crystal & space group & case & method & remark & DFT-scaled ordering energy (ML potential cluster expansion) [meV per atom] \\
\hline
orthorhombic Be2GeO4 & Pnma & pair: Be Ge & PET-MAD, in a cluster expansion on structures that the potential relaxed and DFT didn't & not scaled to DFT & 155 \\
Ca2Cu3Zn8Al6 & R-3m & pair: Al Zn & PET-MAD, in a cluster expansion on structures that the potential relaxed and DFT didn't & not scaled to DFT & -3 \\